| formula | space group | theory | remark | enthalpy of formation [eV/atom] |
|---|---|---|---|---|
| KIBr$_2$ | P6$_3$/mmc, No. 194 | DFT-PBEsol | - | -1.1 |
| Y$_2$ZrZn | P4mm, No. 99 | DFT-PBEsol | - | -0.1 |
| Ta2WC2Si | I4mm | MACE-MPA-0 (machine-learned potential) | - | -0.2 |
| In$_2$Ga$_2$S$_3$Te | P3m1, No. 156 | r²SCAN+D3(BJ) | - | -0.6 |
| Ga$_2$In$_2$Te$_5$Se | Cm, No. 8 | r²SCAN+D3(BJ) | - | -0.4 |
| CaMgHfZrN$_4$ | P2/m, No. 10 | DFT-PBEsol | - | -1.6 |
| Ca2Pt3Si | R-3m | DFT-PBEsol | - | -1.0 |
| TiSnPtTe$_6$ | P3m1, No. 156 | HSE06+D3(BJ) | - | -0.5 |
| Al4GaNAs4 | I-4 | PET-OMAD-S (machine-learned potential) | - | -0.5 |
| BeMg3Te4 | Cm | DFT-PBEsol | - | -0.7 |
| Zn$_2$SeS | Cm, No. 8 | PBEsol+D3 | - | -0.7 |
| SrMgZn$_2$F$_8$ | Cmmm, No. 65 | mBEEF | doubtful: it includes the strain energy of another functional's geometry | -3.2 |
| MgB$_2$SiO$_6$ | R$\bar{3}$, No. 148 | DFT-HSE06 | - | -2.7 |
| CdHg2ZnS4 | Cm | DFT-PBEsol | - | -0.5 |
| Mg$_2$Al$_2$Se$_3$Te$_2$ | P$\bar{3}$m1, No. 164 | rVV10 | - | -0.9 |
| CoRuAu$_2$ | I$\bar{4}$m2, No. 119 | OFR2 | - | 0.4 |